Simulation summary

Compound & System & Functional & Remark & QCC C_Q for In-115 [MHz] \\
\hline
a-InGaZnO4 cooled at a rate of 270 × 10¹² K/s & In atom (bonded to 4 O; 3.58 Å from the defect) at an O vacancy (charge 0; the missing O was bonded to 2 In and 2 Zn; nearest metals In at 1.4 Å, Zn at 2.0 Å, Zn at 2.0 Å, Zn at 3.3 Å and Ga at 3.3 Å) & HSE06 on r2SCAN geometries & such values missed their lab check, which had only other elements; a learned potential made the glass; the structure isn't a minimum in HSE06; includes a lasting rearrangement of the glass & 150 \\